We ran r²SCAN on tetragonal ErCo2B2 [I4/mmm, #139] and found that its density is 8.95 g/cm³, its energy above competing phases is -38 meV/atom and its states at Fermi level is 0.30 per eV per atom.
When cubic Ti6Ga2N [Fm-3m, #225] is calculated with r²SCAN, the density is 5.49 g/cm³, the cohesive energy is 5.03 eV/atom and the states at Fermi level is 0.999 per eV per atom.
When trigonal MgTi2N2 [P-3m1, #164] is calculated with vdW-DF-cx, the density is 3.32 g/cm³, the energy above competing phases is 515 meV/atom and the states at Fermi level is 0.68 per eV per atom.
When tetragonal Cs2RbAgGe9 [P4, #75] is calculated with r²SCAN, the density is 3.87 g/cm³ and the cohesive energy is 3.15 eV/atom.
We ran r2SCAN+rVV10 on orthorhombic BeTiN2 [Pna2_1, #33] and found that its density is 3.67 g/cm³, its energy above competing phases is 101 meV/atom and its cohesive energy is 6.05 eV/atom.
We ran r²SCAN on trigonal MoAl [P-3m1, #164] and found that its density is 6.76 g/cm³, its cohesive energy is 4.67 eV/atom and its states at Fermi level is 0.513 per eV per atom.
When Pa2HfSiN2 [I-4m2] (no spin) is calculated with r²SCAN, the density is 12.29 g/cm³, the cohesive energy is 6.99 eV/atom and the states at Fermi level is 0.551 per eV per atom.
When Zn8TeSe7 [F-43m] is calculated with r²SCAN, the density is 5.33 g/cm³, the energy above competing phases is 13 meV/atom and the cohesive energy is 2.79 eV/atom.